| Crystal | Symmetry | System | Functional | Result |
|---|---|---|---|---|
| WPtAg | P4/nmm | - | HSEsol | volume per atom 15.6 A^3/atom |
| InB3As2Sb2 | C2 | - | hybrid DFT (HSE06) | electron effective mass m* 0.22 m_0 |
| Al3NP2 | P3m1 | -3% biaxial strain in the (0001) plane | B3PW91 | computed E_gap 1.09 eV |
| AlPbAgTe3 | Cm | - | PBEsol+SOC | electron effective mass m* 0.25 m_0 |